DFT results

Crystal, Symmetry, Method, Result
actinium gallium selenide (AcGaSe2), P21/m, r2SCAN+rVV10, energy above hull 57 meV/atom; cohesive energy 4.67 eV/atom; density 7.07 g/cm³; formation energy with spin-orbit coupling -1.598 eV/atom
EuPS3, P21/c, DFT-r2SCAN, energy above hull 0.0 meV/atom; cohesive energy 4.18 eV/atom; density 3.97 g/cm³
C20H28N2O10, P-1, r2SCAN+rVV10, energy above hull 122 meV/atom; cohesive energy 4.77 eV/atom; density 1.51 g/cm³
bismuth chromium protactinium oxide (Bi2CrPaO6), P1, r2SCAN+U, energy above hull 290 meV/atom; density 7.87 g/cm³; formation energy with spin-orbit coupling -2.134 eV/atom